Formula & Symmetry & Case & Theory & Result \\
\hline
K3Na2I5 & Immm & (010) surface, 10.3 Å film & PBEsol & surface energy 0.09 J/m² \\
Mg5Zn & P4/mmm, #123 & (110) facet, 11.2 Å film & r2SCAN & mean distance to the nearest neighbour 2.964 Å; distance between the film's outermost nuclei 9.077 Å; shortest distance between two atoms 2.767 Å \\